{"formula": "strontium copper nitride Sr2CuN2", "sg": "I4/mmm, no. 139", "xc": "r2SCAN+rVV10", "shear modulus of elasticity [GPa]": 37, "Young modulus [GPa]": 97}
{"formula": "titanium molybdenum carbide Ti4MoC4", "sg": "I4/m, no. 87", "xc": "GGA-PBEsol", "E_form [eV per atom]": -0.8}